{"compound": "Ba3YIn2O4", "space_group": "P-421m", "method": "r2SCAN", "energy of formation [eV per atom]": -2.44}
{"compound": "ZnScGaTiO6", "space_group": "P2/m", "method": "r2SCAN", "energy of formation [eV per atom]": -2.80}
{"compound": "ZnSnSbAs", "space_group": "Cc", "method": "r2SCAN+rVV10", "energy of formation [eV per atom]": -0.15}
{"compound": "AgFeO3", "space_group": "Cmcm", "method": "r2SCAN+U", "energy of formation [eV per atom]": -0.83}
{"compound": "MgNiTa4O12", "space_group": "Cmmm", "method": "PBE0", "energy of formation [eV per atom]": -2.83}
{"compound": "BaY2GeO3N2", "space_group": "Fmmm", "method": "PBE0", "energy of formation [eV per atom]": -2.16}
{"compound": "Co2GaGe2", "space_group": "P-3m1", "method": "r2SCAN", "energy of formation [eV per atom]": -0.07}
{"compound": "yttrium sulfide (Y2S3)", "space_group": "Pnma", "measured": "Y2S3 (P21/m): formation enthalpy -1180 kJ/mol (298 K)", "method": "r2SCAN+rVV10", "energy of formation [eV per atom]": -2.42}
{"compound": "Bi2MgO6", "space_group": "P-31m", "method": "r2SCAN", "energy of formation [eV per atom]": -1.28}
{"compound": "Mg3Pt6Ga2Bi", "space_group": "I4/mmm", "method": "r2SCAN", "energy of formation [eV per atom]": -0.73}
{"compound": "CaMg3Rh7P6", "space_group": "R-3m", "method": "r2SCAN", "energy of formation [eV per atom]": -0.88}
{"compound": "Ba2SrAs4", "space_group": "Fdd2", "method": "r2SCAN+rVV10", "energy of formation [eV per atom]": -1.19}
{"compound": "K2Ba3Hf2O5ClF5", "space_group": "P4/nmm", "method": "r2SCAN", "energy of formation [eV per atom]": -3.60}
{"compound": "BaCo2Si2", "space_group": "P21/c", "method": "r2SCAN", "energy of formation [eV per atom]": -0.38}
{"compound": "SrPb6Cu2Se2S6", "space_group": "P1", "method": "r2SCAN", "energy of formation [eV per atom]": -0.76}
{"compound": "GaTi36O18", "space_group": "P-3m1", "method": "r2SCAN", "energy of formation [eV per atom]": -1.95}
{"compound": "Pd4SiSb7", "space_group": "R3", "method": "r2SCAN", "energy of formation [eV per atom]": -0.28}
{"compound": "NbMo2O8", "space_group": "C2/m", "method": "r2SCAN+rVV10", "energy of formation [eV per atom]": -2.29}
{"compound": "Sr2BiRhO5", "space_group": "Pnma", "method": "r2SCAN+rVV10", "energy of formation [eV per atom]": -2.01}
{"compound": "ScTaMnFeSi2", "space_group": "Pmc21", "method": "r2SCAN", "energy of formation [eV per atom]": -0.58}
{"compound": "Tl2Al2W3MoO16", "space_group": "P3m1", "method": "r2SCAN+rVV10", "energy of formation [eV per atom]": -2.34}
{"compound": "rubidium hydroxide (RbOH)", "space_group": "Cmc21", "measured": "RbOH (P21/m): formation enthalpy -418.8 kJ/mol (single crystal, 298 K)", "method": "r2SCAN", "energy of formation [eV per atom]": -1.41}
{"compound": "Hf2TiTa5Au2", "space_group": "Pmma", "method": "PBEsol", "energy of formation [eV per atom]": -0.20}
{"compound": "Ag3NbS4", "space_group": "P-43m", "method": "r2SCAN", "energy of formation [eV per atom]": -0.56}